First-principles data

| formula | space group | method | per-atom electron population of the occupied Nb(4d) states | DOS-weighted average of E − E$_{F}$ over occupied Nb 4d states [eV] | per-atom electron population of the occupied Pd(4d) states | DOS-weighted average of E − E$_{F}$ over occupied Pd 4d states [eV] | per-atom electron population of the occupied Pt(5d) states | DOS-weighted average of E − E$_{F}$ over occupied Pt 5d states [eV] |
|---|---|---|---|---|---|---|---|---|
| NbPd2Pt5 | I4/mmm | r2SCAN meta-GGA | 4.0 | -4.03 | 9.3 | -2.57 | 8.9 | -3.67 |